{"formula": "formation of 2 H* from surface-bound H₂ on the (211) facet of Ir with CH₂CHCH₂ already adsorbed at an areal density of 1.8 nm⁻²", "case": "A = 1.09 nm²", "xc": "rev-vdW-DF2", "remark": "not checked against measurements; it may split as it lands", "reaction energy (each species adsorbed separately) [eV]": -1.41}
{"formula": "reaction Ni(tmeda)Cl₂* + Zn* → Ni(tmeda)Cl* + ZnCl* on Ni(111)", "case": "tmeda: tetramethylethylenediamine", "xc": "r2SCAN+rVV10//rev-vdW-DF2", "remark": "this method puts whole depositions too far uphill", "reaction energy (each species adsorbed separately) [eV]": -0.82}